Simulation summary

Crystal & System & Method & Remark & Result \\
\hline
amorphous InGaZnO4 (cooled at 270 K/ps) & O atom (of those within 4 Å) whose 1s level changes most at an O vacancy holding one H (charge -1; with two electrons trapped on metals) & r2SCAN meta-GGA & such values missed their lab check; a learned potential made the glass; most sites may ionize in a larger cell; some sites aren't minima in HSE06; some sites include a lasting rearrangement of the glass; most sites are probably less stable than at charge +1 & average magnitude of C_Q = e²qQ/h for ¹⁷O across 26 sites 4.04 MHz; min abs(C_Q) of ¹⁷O over 26 sites 2.15 MHz; upper end of the range of ¹⁷O C_Q magnitudes across 26 sites 5.94 MHz; 1σ variation over 26 sites in the unsigned ¹⁷O NMR quadrupolar coupling C_Q 1.08 MHz; unsigned ¹⁷O QCC (C_Q), avg. of the 3 O(1 Ga, 2 Zn) sites 4.68 MHz; unsigned ¹⁷O QCC (C_Q), avg. of the 4 O(1 In, 2 Ga) sites 4.27 MHz \\
indium gallium oxide (amorphous, 3 In per 1 Ga) & O atom (of those within 4 Å) whose 1s level changes most at interstitial H (charge -1) & LAK on r2SCAN geometries & such values missed their lab check; a learned potential made the glass; some sites may ionize in a larger cell; some sites aren't minima in HSE06; some sites include a lasting rearrangement of the glass; most sites probably have a lower form & unsigned ¹⁷O QCC (C_Q), avg. of the 3 O(3 In, 1 Ga) sites 2.82 MHz; mean abs(C_Q) of ¹⁷O over 8 sites coordinated by 4 In 2.43 MHz; unsigned ¹⁷O QCC (C_Q), avg. of the 3 O(1 In, 2 Ga) sites 5.28 MHz \\